DFT results

In2B3N5 (space group I-4m2) by HSE => calculated density 6.154 g/cm3, avg. NN distance r_NN 1.768 angstrom, a-axis lattice constant 2.842 angstrom, lattice constant c 22.18 angstrom, average nearest-neighbor distance at the 4-coordinate B site 1.651 angstrom
Hf2ZrN (space group C2) by r²SCAN => calculated density 10.85 g/cm3, avg. NN distance r_NN 2.241 angstrom, a-axis lattice constant 5.614 angstrom, b lattice parameter 9.665 angstrom, lattice constant c 5.216 angstrom, conventional unit-cell parameter β 90.69 °
Li4SrSb2 (space group R-3m) by HSE => calculated density 3.699 g/cm3, avg. NN distance r_NN 2.854 angstrom, a-axis lattice constant 4.697 angstrom, lattice constant c 25.30 angstrom, average nearest-neighbor distance at the 14-coordinate Sr site 3.541 angstrom
rock-salt ZnO (space group Fm-3m), +1.5% uniaxial strain along [001] by r²SCAN => calculated density 6.874 g/cm3, avg. NN distance r_NN 2.128 angstrom, smallest first-neighbour distance of zinc 2.128 angstrom, maximum distance from Zn to its first-shell neighbors 2.171 angstrom, mean transverse strain ε_trans -0.540 % [lab value: unstrained ZnO (rock salt, Fm-3m): density 6.91 g/cm³]
ordered Mg0.5Zn0.5Zr (space group P4mm) by r²SCAN => calculated density 5.516 g/cm3, avg. NN distance r_NN 2.924 angstrom, a-axis lattice constant 3.127 angstrom, lattice constant c 8.380 angstrom, d_avg (Zr site to first-shell neighbours) 3.160 angstrom
Cr3ReFe2Al2 (space group Fmmm) by GGA-PBEsol => calculated density 8.921 g/cm3, avg. NN distance r_NN 2.443 angstrom, a-axis lattice constant 5.755 angstrom, b lattice parameter 7.897 angstrom, lattice constant c 8.321 angstrom, mean nearest-neighbour (NN) distance of chromium for a coordination number of 14 2.651 angstrom
ordered Ba0.5Ca0.5Si2 (space group I-4m2) by r²SCAN => calculated density 3.471 g/cm3, avg. NN distance r_NN 2.625 angstrom, a-axis lattice constant 4.477 angstrom, lattice constant c 13.83 angstrom, average nearest-neighbor distance at the 12-coordinate Ba site 3.332 angstrom
Sn2HfS2Se4 (space group P3m1) by r2SCAN+D3(BJ) => calculated density 5.891 g/cm3, avg. NN distance r_NN 2.639 angstrom, a-axis lattice constant 3.752 angstrom, lattice constant c 18.40 angstrom, average nearest-neighbor distance at the 6-coordinate Hf site 2.618 angstrom
NiAu5Sn6 (space group R-3) by r²SCAN => calculated density 11.10 g/cm3, avg. NN distance r_NN 2.707 angstrom, a-axis lattice constant 7.408 angstrom, lattice constant c 16.58 angstrom, mean nearest-neighbour (NN) distance of gold for a coordination number of 8 2.840 angstrom, mean nearest-neighbour (NN) distance of nickel for a coordination number of 8 2.689 angstrom
LaZn2P2 (space group I4/mmm) by r²SCAN => calculated density 5.856 g/cm3, avg. NN distance r_NN 2.610 angstrom, a-axis lattice constant 3.852 angstrom, lattice constant c 12.67 angstrom, average nearest-neighbor distance at the 4-coordinate Zn site 2.470 angstrom
ordered In2S2Te0.5Se0.5 (space group Imm2) by r²SCAN => calculated density 4.154 g/cm3, avg. NN distance r_NN 2.511 angstrom, a-axis lattice constant 7.428 angstrom, b lattice parameter 7.601 angstrom, lattice constant c 11.24 angstrom, mean nearest-neighbour (NN) distance of tellurium for a coordination number of 2 2.729 angstrom
BaAlCu2 (space group R3m) by r²SCAN => calculated density 5.201 g/cm3, avg. NN distance r_NN 2.685 angstrom, a-axis lattice constant 4.268 angstrom, lattice constant c 17.70 angstrom, average nearest-neighbor distance at the 6-coordinate Al site 2.528 angstrom
Y2ScRh3Ni3In3 (space group Imm2) by r²SCAN => calculated density 8.555 g/cm3, avg. NN distance r_NN 2.735 angstrom, a-axis lattice constant 4.609 angstrom, b lattice parameter 13.87 angstrom, lattice constant c 6.389 angstrom, mean nearest-neighbour (NN) distance of scandium for a coordination number of 8 2.709 angstrom
ordered Cd0.25Hg0.25Zn0.5Se (space group Amm2) by r²SCAN => calculated density 6.117 g/cm3, avg. NN distance r_NN 2.516 angstrom, a-axis lattice constant 4.155 angstrom, b lattice parameter 8.300 angstrom, lattice constant c 11.96 angstrom, average nearest-neighbor distance at the 4-coordinate Se site 2.561 angstrom
KRbCu2ZrTe4 (space group P2) by HSE => calculated density 4.904 g/cm3, avg. NN distance r_NN 2.932 angstrom, a-axis lattice constant 6.255 angstrom, b lattice parameter 6.253 angstrom, lattice constant c 8.003 angstrom, conventional unit-cell parameter β 112.6 °
ordered Cd0.2Hg0.4Zn0.4O (space group R3m) by r²SCAN => calculated density 8.202 g/cm3, avg. NN distance r_NN 2.043 angstrom, a-axis lattice constant 3.379 angstrom, lattice constant c 44.51 angstrom, average nearest-neighbor distance at the 4-coordinate O site 2.136 angstrom